First-principles data

Task: estimate the DD-r²SCANH with spin-orbit coupling result for trigonal Cu<sub>3</sub>ScS<sub>3</sub> (P-31m).
Answer: offset of the lowest direct gap above the band gap computed with DD-r²SCANH 0.11 eV

Q: What does HSE06 give for orthorhombic TlOH·H<sub>2</sub>O (Cmc2<sub>1</sub>)?
A: The calculated VBM–CBM gap is 4.02 eV.

Q: What does r²SCAN+rVV10 give for CsFeSeS (C2/m)?
A: The atomic volume is 29.6 A^3/atom.

Task: estimate the r2SCAN result for Rb3PdH3 (P4/mbm).
Answer: atomic volume 24.1 A^3/atom